Simulation summary

a mean-field microkinetic model on RPBE//rev-vdW-DF2 (worse than guessing on published processes) run on AB-type thermal ALD of TiAl (A = Ti(C₆H₆)₂, B = AlH(CH₃)₂) on the Al-terminated γ-TiAl(110) surface, doses: 10 Pa for 2 s then 100 Pa for 10 s, with 5 s purges (remark: this model missed its lab check; the model has no sink for the precursor's carbon, so any that stays limits growth; saturation is unsure, as dense layers rebuild the surface; no growth of TiAl, with solid TiC favoured; that may be false, as this functional puts deposition too far uphill; not yet steady) finished: net Al growth per cycle at 200 °C = 0.00 atoms/nm², net Ti growth per cycle at 200 °C = 0.00 atoms/nm²
a mean-field microkinetic model on r2SCAN+rVV10//rev-vdW-DF2 (worse than guessing on published processes) run on ABC-type thermal Al₃Sc ALD on Al/Sc-terminated Al₃Sc(111) (A = ScCl₃, B = Al(N(CH₃)₂)3, C = H₂), doses: 10 Pa for 2 s then 100 Pa for 10 s then 100 Pa for 10 s, with 5 s purges (remark: this model missed its lab check; saturation is unsure, as dense layers rebuild the surface; no growth of Al3Sc, with solid C favoured; that may be false, as this functional puts deposition too far uphill; not yet steady) finished: net Al growth per cycle at 200 °C = 0.00 atoms/nm², net Sc growth per cycle at 200 °C = 0.00 atoms/nm²
a mean-field microkinetic model on optB88-vdW//rev-vdW-DF2 (worse than guessing on published processes) run on thermal ALD of NiAl on Al/Ni-terminated NiAl(110) from Ni(EtCp)2, then Al(N(CH3)2)3, then H2, doses: 10 Pa for 2 s then 100 Pa for 10 s then 100 Pa for 10 s, with 5 s purges (remark: this model missed its lab check; growth from the precursor alone may be false; the model has no sink for the precursor's carbon, so any that stays limits growth; unlimited, CVD-like growth from an endless supply of gas, off the film's composition, with solid AlN favoured) finished: net Al growth per cycle at 300 °C = 14 atoms/nm², net Ni growth per cycle at 300 °C = 1.9 atoms/nm²
a mean-field microkinetic model on RPBE//rev-vdW-DF2 (worse than guessing on published processes) run on thermal ALD of Al3Ta on Al-terminated Al3Ta(110) from TaCp(CO)4, then Al(CH3)2Cl, then H2, doses: 10 Pa for 2 s then 100 Pa for 10 s then 100 Pa for 10 s, with 5 s purges (remark: this model missed its lab check; the model has no sink for the precursor's carbon, so any that stays limits growth; the cycles deposit an excess of the co-reactant's metal; the co-reactant alone keeps depositing its own metal) finished: net Al growth per cycle at 400 °C = 85 atoms/nm², net Ta growth per cycle at 400 °C = 0.00 atoms/nm²
a mean-field microkinetic model on r2SCAN+rVV10//rev-vdW-DF2 (worse than guessing on published processes) run on thermal ALD cycle RuH₂(PF₃)₄ → purge → Al(CH₃)₂Cl → purge → H₂ → purge for RuAl on the Al-terminated (100) surface of RuAl, doses: 10 Pa for 2 s then 100 Pa for 10 s then 100 Pa for 10 s, with 5 s purges (remark: this model missed its lab check; growth from the precursor alone may be false; the cycles deposit an excess of the co-reactant's metal, with solid AlP favoured; the co-reactant alone keeps depositing its own metal) finished: net Al growth per cycle at 300 °C = 1.1 atoms/nm², net Ru growth per cycle at 300 °C = 0.00 atoms/nm²
a mean-field microkinetic model on RPBE//rev-vdW-DF2 (worse than guessing on published processes) run on thermal ALD of CuAl2 on Al-terminated θ-CuAl2(001) from Cu(dmap)2, then Al(N(CH3)2)3, then H2, doses: 10 Pa for 2 s then 100 Pa for 10 s then 100 Pa for 10 s, with 5 s purges, dmap: 1-dimethylamino-2-propoxide (remark: this model missed its lab check; the precursor already loosens a ligand as it lands; the model has no sink for the precursor's carbon, so any that stays limits growth; saturation is unsure, as dense layers rebuild the surface; no growth of CuAl2, with solid Al2O3 favoured; that may be false, as this functional puts deposition too far uphill; the cycles swing, perhaps falsely, and their mean is taken) finished: net Al growth per cycle at 200 °C = -0.062 atoms/nm², net Cu growth per cycle at 200 °C = -0.018 atoms/nm²
a mean-field microkinetic model on r2SCAN+rVV10//rev-vdW-DF2 (worse than guessing on published processes) run on IrAl film grown by thermal ALD from sequential IrCl(CO)₃ and Al(CH₃)₃ exposures, in that order, on Al/Ir-terminated IrAl(110), doses: 10 Pa for 2 s then 100 Pa for 10 s, with 5 s purges (remark: this model missed its lab check; growth from the precursor alone may be false; the model has no sink for the precursor's carbon, so any that stays limits growth; saturation is unsure, as dense layers rebuild the surface; unlimited, CVD-like growth from an endless supply of gas, with solid C favoured) finished: net Al growth per cycle at 300 °C = 2.2 atoms/nm², net Ir growth per cycle at 300 °C = 2.2 atoms/nm², net Al growth per cycle at 400 °C = 4.6 atoms/nm², net Ir growth per cycle at 400 °C = 4.3 atoms/nm²
a mean-field microkinetic model on RPBE//rev-vdW-DF2 (worse than guessing on published processes) run on thermal ALD of CoAl on Al/Co-terminated CoAl(110) from Co(iPr-dad)2, then Al(C2H5)3, doses: 10 Pa for 2 s then 100 Pa for 10 s, with 5 s purges, iPr-dad: 1,4-diisopropyl-1,4-diazabutadiene (remark: this model missed its lab check; the model has no sink for the precursor's carbon, so any that stays limits growth; no growth of CoAl, with solid C favoured; that may be false, as this functional puts deposition too far uphill) finished: net Al growth per cycle at 100 °C = 0.00 atoms/nm², net Co growth per cycle at 100 °C = 0.00 atoms/nm², net Al growth per cycle at 200 °C = 0.00 atoms/nm², net Co growth per cycle at 200 °C = 0.00 atoms/nm², net Al growth per cycle at 400 °C = 0.00 atoms/nm², net Co growth per cycle at 400 °C = 0.00 atoms/nm²
a mean-field microkinetic model on rev-vdW-DF2 (worse than guessing on published processes) run on thermal ALD cycle Ti(C₆H₆)₂ → purge → Al(CH₃)₃ → purge → H₂ → purge for Al₃Ti on the Al-terminated (110) surface of Al₃Ti, doses: 10 Pa for 2 s then 100 Pa for 10 s then 100 Pa for 10 s, with 5 s purges (remark: this model missed its lab check; the model has no sink for the precursor's carbon, so any that stays limits growth; saturation is unsure, as dense layers rebuild the surface; no growth of Al3Ti, with solid TiC favoured; that may be false, as this functional puts deposition too far uphill; not yet steady) finished: net Al growth per cycle at 200 °C = -0.012 atoms/nm², net Ti growth per cycle at 200 °C = 0.00 atoms/nm², net Al growth per cycle at 300 °C = 0.00 atoms/nm², net Ti growth per cycle at 300 °C = 0.00 atoms/nm²
a mean-field microkinetic model on r2SCAN+rVV10//rev-vdW-DF2 (worse than guessing on published processes) run on AB-type thermal ALD of RhAl on Al/Rh-terminated RhAl(110) (A = RhCl₃, B = Al(CH₃CH(CH₂)CH₃)3), doses: 10 Pa for 2 s then 100 Pa for 10 s, with 5 s purges (remark: this model missed its lab check; growth from the precursor alone may be false; saturation is unsure, as dense layers rebuild the surface; unlimited, CVD-like growth from an endless supply of gas, off the film's composition, with solid C favoured; the co-reactant alone keeps depositing its own metal) finished: net Al growth per cycle at 300 °C = 19 atoms/nm², net Rh growth per cycle at 300 °C = 13 atoms/nm², net Al growth per cycle at 400 °C = 1000 atoms/nm², net Rh growth per cycle at 400 °C = 150 atoms/nm²